PBEsol predicts that the point defect v_Si^0 (site 6 of 8) in triclinic Si8Ge5Sn3 (P1) (32-atom simulation cell, with respect to the elemental phases) has a formation energy E_f of 0.84 eV.

PBEsol gives the point defect H_i^0 in cubic MoCr4Pt intermetallic (F-43m) (24-atom simulation cell, with respect to the elemental phases) a formation energy E_f of 0.29 eV.

r2SCAN predicts that the point defect v_Ru^0 in tetragonal RuPt2CuAl2 intermetallic (P-4m2) (24-atom simulation cell, with respect to the elemental phases) has a formation energy E_f of 0.20 eV.

PBEsol predicts that the point defect v_Zr^0 in tetragonal hafnium zirconium carbide (Hf3ZrC4) (P4/mmm) (32-atom simulation cell, with respect to the elemental phases) has a formation energy E_f of 9.39 eV.

PBEsol predicts that the point defect v_Ga^0 (5-fold site) in tetragonal SrNiGa3 intermetallic (I4mm) (25-atom simulation cell, with respect to the elemental phases) has a formation energy E_f of 1.48 eV.

r2SCAN predicts that the point defect v_Ru^0 (site 1 of 2) in tetragonal Ru2Ni3CuAl6 intermetallic (P4mm) (48-atom simulation cell, with respect to the elemental phases) (remark: doubtful) has a formation energy E_f of 1.54 eV.

PBEsol predicts that the point defect Zr_Te^0 in trigonal zirconium aluminum telluride (Zr6AlTe2) (P31m) (27-atom simulation cell, with respect to the elemental phases) has a formation energy E_f of 3.25 eV.

MACE-MPA-0+D3(BJ) (machine-learned potential) predicts that a neutral Mg-on-Zn antisite (site 5 of 5) in MgZn7SSe7 (Cm) (32-atom cell, from the pure elements) has a formation energy E_f of -1.10 eV.

r2SCAN predicts that the point defect v_Ga^0 (site 2 of 3) in orthorhombic barium gallium germanide (Ba4Ga3Ge) (Pmm2) (32-atom simulation cell, with respect to the elemental phases) has a formation energy E_f of 1.21 eV.

optB86b-vdW predicts that the point defect v_Te^0 in trigonal Hf3S5Te (P31m) (54-atom simulation cell, with respect to the elemental phases) (remark: doubtful: it includes the strain energy of another functional's geometry) has a formation energy E_f of 2.55 eV.

SevenNet-0 (machine-learned potential) predicts that the point defect v_Rh^0 in tetragonal FeRh4CuGa2 intermetallic (P4/mmm) (32-atom simulation cell, with respect to the elemental phases) has a formation energy E_f of 1.35 eV.

r2SCAN gives the point defect v_Se^0 (site 3 of 3) in monoclinic yttrium zinc selenide (Y6ZnSe5) (C2/m) (36-atom simulation cell, with respect to the elemental phases) a formation energy E_f of 4.70 eV.

PBEsol gives the point defect v_Al^0 in cubic ZrPtCuAl intermetallic (F-43m) (32-atom simulation cell, with respect to the elemental phases) a formation energy E_f of 1.58 eV.

HSE06 predicts that a neutral F interstitial in ZnIn5Te8 (C2) (28-atom cell, from the pure elements) (remark: doubtful: it includes the strain energy of another functional's geometry) has a formation energy E_f of -3.91 eV.

HSE06 predicts that a neutral Y vacancy (next to 12 Ni, 1 Pt and 3 Y) in Y3PtNi8 (Cm) (36-atom cell, from the pure elements) (remark: doubtful: it includes the strain energy of another functional's geometry) has a formation energy E_f of 2.87 eV.

PBEsol gives the point defect Va_V^0 (site 4 of 5) in monoclinic V11Ir intermetallic (C2/m) (24-atom supercell, V-rich conditions) (remark: doubtful: it relaxed to a cell whose proportions differ from the given one's by over 8%) a formation energy E_f of 3.32 eV.

r2SCAN gives the point defect v_O^0 (site 1 of 4) in monoclinic CaNbSi2O7 (C2) (33-atom simulation cell, with respect to the elemental phases) a formation energy E_f of 6.00 eV.

PET-OMat-S (machine-learned potential) predicts that the point defect Ge_Mn^0 (next to 3 Al, 2 Ge and 7 Mn) in orthorhombic manganese aluminum germanide (Mn4AlGe) (Pmc21) (24-atom simulation cell, with respect to the elemental phases) has a formation energy E_f of 0.54 eV.

r2SCAN+D3(BJ)-ATM gives the point defect Ga_i^0 in trigonal Sc3PdGa5 intermetallic (P31m) (27-atom simulation cell, with respect to the elemental phases) a formation energy E_f of 3.36 eV.

r2SCAN predicts that the point defect v_In^0 (site 1 of 2) in rhombohedral sodium scandium indium chloride (NaScIn2Cl6) (R3) (30-atom simulation cell, with respect to the elemental phases) has a formation energy E_f of 1.60 eV.

r2SCAN gives a neutral C interstitial in Ti2Nb3CN4 (P-6m2) (40-atom cell, from the pure elements) a formation energy E_f of -0.61 eV.

HSE06 predicts that the point defect v_O^0 (site 1 of 5) in monoclinic niobium titanium oxide (NbTi5O12) (C2/m) (36-atom simulation cell, with respect to the elemental phases) (remark: doubtful: it includes the strain energy of another functional's geometry) has a formation energy E_f of 5.08 eV.

PBEsol gives a neutral Cr vacancy in Nb2Cr3Si (R-3m) (24-atom cell, from the pure elements) a formation energy E_f of 2.88 eV.

r2SCAN+SOC predicts that the point defect Ge_Si^0 (next to 3 Ge and 1 Si) in monoclinic SnGe8Si3 (Cm) (24-atom simulation cell, with respect to the elemental phases) (remark: doubtful: it includes the strain energy of another functional's geometry) has a formation energy E_f of -0.02 eV.